rMS-RPBEl run on niobium disulfide (Pa-3) finished: density of states within about 0.4 eV of the Fermi level = 0.922 states/eV per atom
PET-OMAD-S (machine-learned potential) run on W3Si4 (I4/mmm) finished: shear modulus (Hill average) = 153.5 GPa, Young's modulus (Hill average) = 374.9 GPa, elastic constant C11 = 351.8 GPa, elastic constant C12 = 165.2 GPa, elastic constant C13 = 136.2 GPa, elastic constant C33 = 439.4 GPa
TPSS run on C10H24Cu2N4O8 (P-1), at 2 GPa (remark: not the ground state; doubtful) finished: hole mass (harmonic mean over directions) = 3.544 m_e
r2SCAN run on HgCa2O2I2 (C2/m) finished: volume = 24 Å³ per atom
SevenNet-l3i5+D3(BJ) (machine-learned potential) run on InSiTe3 (P-31m), +1% biaxial strain in the (0001) plane, other dimensions held finished: energy relative to the unstrained cell = 1.507 meV/atom, mean in-plane stress, positive in tension = 0.773 GPa
PBEsol run on In3Se2S2 (C2/m) finished: density of states within about 0.2 eV of the Fermi level = 0.175 states/eV per atom
r2SCAN run on Ag2RuO2F4 (C2/m), -3% biaxial strain in the (010) plane finished: longest distance from F to its first shell of neighbours = 1.979 Å, strain normal to the (010) plane = 3.227 %
LDA run on Ga5P2AsSb2 (I-4m2), -1% biaxial strain in the (001) plane finished: calculated band gap = 0.3 eV
GLLB-SC run on Be4CsAs3 (P4/mmm), +3% uniaxial strain along [001], other dimensions held finished: hole mass (harmonic mean over directions) = 0.315 m_e
HSE06 run on Nb3TaGa4O16 (C2), -2.4% uniaxial strain along [001] finished: calculated band gap = 4.9 eV
LDA+SOC run on Pt2UP2 (P4/nmm) finished: magnetic moment = 0.4 μB per atom
TM run on W2TiMoSe8 (Pmm2) (remark: doubtful: it includes the strain energy of another functional's geometry) finished: formation energy = -0.7 eV per atom
PBEsol run on TiCuAg (P6/mmm) finished: density of states within about 0.4 eV of the Fermi level = 0.741 states/eV per atom
r2SCAN run on LiCa (Pm-3m) finished: elastic constant C44 = 11.23 GPa, Poisson's ratio (Hill average) = 0.266, longitudinal speed of sound in a polycrystal = 4.860 km/s, transverse speed of sound in a polycrystal = 2.747 km/s, elastic Debye temperature = 286.0 K
r2SCAN run on Sc3Sb2Te (P-3m1) finished: density of states within about 0.2 eV of the Fermi level = 0.373 states/eV per atom, shear modulus (Hill average) = 41.74 GPa, Young's modulus (Hill average) = 103.9 GPa, elastic constant C11 = 120.5 GPa, elastic constant C12 = 36.13 GPa, elastic constant C13 = 47.15 GPa
PET-OMAD-S (machine-learned potential) run on Zn4Sc3Si4 (Immm), -3.6% uniaxial strain along [010], other dimensions held finished: energy relative to the unstrained cell = 10.10 meV/atom, uniaxial stress, positive in tension = -5.888 GPa
PBEsol+DMFT run on Pt3VSe6Te2 (P3m1), -2% uniaxial strain along [11-20] finished: largest lasting moment of a d shell in the paramagnet = 2.039 μB, largest instantaneous moment of a d shell = 2.475 μB
HLE17 run on Zn3Hg2SSe4 (R3m) finished: calculated band gap = 0.8 eV
PET-MAD-S 1.6 (machine-learned potential) run on Ta2Si2CGe3 (Cmm2) (remark: without LO-TO splitting) finished: highest zone-center phonon = 745 cm⁻¹
optB88-vdW run on 1T-HfS2 (P-3m1) finished: lowest optical phonon at the zone centre (negative if imaginary) = 146.8 cm⁻¹
RS-DDH run on Ag3TlTiS4 (P-43m) finished: calculated smallest direct gap = 3.240 eV
TASK run on ferroelectric LiTaO3 (R3c), +2% uniaxial strain along [1-100], other dimensions held (remark: doubtful) finished: electron effective mass = 0.92 electron masses
r2SCAN run on AlIn5P6 (Pm) finished: hole mass (harmonic mean over directions) = 0.218 m_e
r2SCAN run on sodium hexafluoroiridate(IV) (P-31m), +0.5% biaxial strain in the (0001) plane finished: largest spin moment on one atom = 0.605 μB
GAM run on Al3GaInSb5 (Cm) finished: volume = 32 Å³ per atom
PBEsol run on CsO2Cl (Cmcm), +3% biaxial strain in the (100) plane, other dimensions held finished: calculated band gap = 2.3 eV
PBEsol run on MgGe12, sheet finished: density of states within about 0.2 eV of the Fermi level = 0.475 states/eV per atom
mBJ run on Ba3SrGe2O8 (Amm2), +4.5% shear strain between [100] and [010] finished: electron effective mass = 0.51 electron masses
PBEsol run on ordered Ti0.5Hf0.5N (R-3m), at 8 GPa finished: density of states within about 0.2 eV of the Fermi level = 0.373 states/eV per atom, mean Fermi velocity = 6.899 10⁵ m/s
HSE06+D3 run on ZnSn2CaO4 (Imm2) finished: calculated smallest direct gap = 2.544 eV
mBJ run on ordered AlP0.5As0.5 (Pmn21), +2.4% uniaxial strain along [010], other dimensions held finished: hole mass (harmonic mean over directions) = 0.446 m_e
MACE-MPA-0 (machine-learned potential) run on Sr2Pt4Si3 (I-4m2) finished: volume = 20 Å³ per atom